MACE-MPA-0 (machine-learned potential) run on LuYO4 (space group Cm, #8) finished: softest optical mode frequency at q = 0 (negative if unstable) = 105.3 1/cm